Calculated properties

Compound & Space group & System & Method & Remark & Result \\
\hline
Hf2CrN3 & Immm, no. 71 & - & DFT (r2SCAN) & - & N(E) within ~0.2 eV of EF 0.246 states/eV per atom; spin polarization P close to the Fermi level -10.25 %; largest atomic spin magnetic moment 2.697 μB \\
PtCu4(110) surface & I4/mmm, no. 139 & 7.7 Å slab & DFT (PBEsol) & - & N(E) within ~0.2 eV of EF 0.406 states/eV per atom \\
Ca3IrAl3Si2 & - & (10-10) slab, approximately 12 Å thick, indexed in the ordered unit cell, with Ba on the outermost Ca sites & DFT (r2SCAN) & - & N(E) within ~0.2 eV of EF 0.569 states/eV per atom \\
LaRhSn2(100) surface & Cmcm, no. 63 & 11.3 Å slab & DFT (PBEsol) & - & N(E) within ~0.2 eV of EF 0.665 states/eV per atom \\
InTeS2(10-10) surface & R-3m, no. 166 & 5.4 Å slab & hybrid DFT (HSE06) & doubtful & N(E) within ~0.2 eV of EF 0.321 states/eV per atom \\
Ni2SnSb & Pmmn & (001) surface, 13.5 Å film & DFT-LDA & - & N(E) within ~0.2 eV of EF 0.594 states/eV per atom \\
VFe2Pt2 & - & (001) slab, ~8 Å thick ({110} of the parent tetragonal lattice), outermost Pt replaced by Pd & DFT (r2SCAN) & doubtful & N(E) within ~0.2 eV of EF 0.650 states/eV per atom; spin polarization P close to the Fermi level -35.21 %; largest atomic spin magnetic moment 3.064 μB \\
TiTa2(110) surface & I4/mmm, no. 139 & 7.0 Å slab & r²SCAN+SOC & - & N(E) within ~0.2 eV of EF 1.545 states/eV per atom \\
TiRuP(10-10) surface & P-62m, no. 189 & 10.7 Å slab & DFT (r2SCAN) & - & N(E) within ~0.2 eV of EF 0.703 states/eV per atom \\
Y2BiTe & R-3m, no. 166 & - & r²SCAN+D3(BJ)-ATM+SOC & - & N(E) within ~0.2 eV of EF 0.421 states/eV per atom; mean Fermi velocity ⟨vF⟩ 6.407 10⁵ m/s \\
MgCu3Zn2 & - & (10-10) film, about 11 Å thick & SG4 & - & N(E) within ~0.2 eV of EF 0.365 states/eV per atom \\
Y3C & Immm, no. 71 & - & HSE12s & - & N(E) within ~0.2 eV of EF 0.975 states/eV per atom; mean Fermi velocity ⟨vF⟩ 2.155 10⁵ m/s \\
LaYAgAl & F-43m, no. 216 & - & OFR2 & - & N(E) within ~0.2 eV of EF 0.931 states/eV per atom; mean Fermi velocity ⟨vF⟩ 2.194 10⁵ m/s \\
LaYInGa & F-43m & - & optB86b-vdW & - & N(E) within ~0.2 eV of EF 0.557 states/eV per atom; mean Fermi velocity ⟨vF⟩ 4.285 10⁵ m/s \\
InAlPSb & P21/m & (001) surface, 9.7 Å film & DFT (r2SCAN) & - & N(E) within ~0.2 eV of EF 0.389 states/eV per atom \\
Sc5Au4In & P4/mmm, no. 123 & - & DFT-LDA & - & N(E) within ~0.2 eV of EF 0.829 states/eV per atom \\
WAl & - & (001) slab, approx. thickness: 12 Å, orientation: {100} (parent cubic basis), substitution: Cu for outermost Al & hybrid DFT (HSE06) & - & N(E) within ~0.2 eV of EF 0.764 states/eV per atom \\
AuCu3(100) surface & I4/mmm, no. 139 & 5.6 Å slab & DFT (r2SCAN) & doubtful & N(E) within ~0.2 eV of EF 0.291 states/eV per atom \\
MnGaSn & - & (001) film, about 12 Å thick, with In for the outermost Sn & DFT (r2SCAN) & - & N(E) within ~0.2 eV of EF 0.480 states/eV per atom; spin polarization P close to the Fermi level 13.30 %; largest atomic spin magnetic moment 3.215 μB \\
TiWP2(11-20) surface & P-3m1, no. 164 & 11.2 Å slab & HSEsol & - & N(E) within ~0.2 eV of EF 0.440 states/eV per atom \\
VSnO4(110) surface & I41md, no. 109 & 6.9 Å slab & DFT (PBEsol) & - & N(E) within ~0.2 eV of EF 0.256 states/eV per atom; spin polarization P close to the Fermi level 40.96 %; largest atomic spin magnetic moment 0.957 μB \\
YTi2Co2(100) surface & I4/mmm, no. 139 & 12.3 Å slab & hybrid DFT (HSE06) & - & N(E) within ~0.2 eV of EF 0.709 states/eV per atom \\
NbWMoSe6 & Cm, no. 8 & nanosheet, 1-layer-thick film & r²SCAN+D3(BJ)-ATM & - & N(E) within ~0.2 eV of EF 0.473 states/eV per atom \\
Y3PTe2(10-10) surface & P-3m1, no. 164 & 14.3 Å slab & DFT (r2SCAN) & - & N(E) within ~0.2 eV of EF 0.472 states/eV per atom \\
RuPdO4(010) surface & Cmmm, no. 65 & 9.5 Å slab & mBEEF & - & N(E) within ~0.2 eV of EF 0.918 states/eV per atom \\
V3C(010) surface & Pnma, no. 62 & 6.5 Å slab & DFT (PBEsol) & - & N(E) within ~0.2 eV of EF 0.933 states/eV per atom \\
RhPt4Al5 & P4/m & (110) surface, 9.5 Å film & DFT (PBEsol) & - & N(E) within ~0.2 eV of EF 0.450 states/eV per atom \\
tantalum dihydride(111) surface & Fm-3m, no. 225 & 20.8 Å slab & r²SCAN+SOC & - & N(E) within ~0.2 eV of EF 0.329 states/eV per atom \\
PdSn4(100) surface & P4/nbm, no. 125 & 12.9 Å slab & HISS & - & N(E) within ~0.2 eV of EF 0.428 states/eV per atom \\
Ti2Ni2Ga(101) surface & P4/mbm, no. 127 & 9.6 Å slab & HSE12s & - & N(E) within ~0.2 eV of EF 0.464 states/eV per atom \\
Sr2RhGa6(10-10) surface & P-3m1, no. 164 & 15.6 Å slab & DFT (PBEsol) & - & N(E) within ~0.2 eV of EF 0.454 states/eV per atom \\
PdAuIn4 & P4/mmm & (101) surface, 3.7 Å film & vdW-DF3-opt2 & doubtful & N(E) within ~0.2 eV of EF 0.546 states/eV per atom \\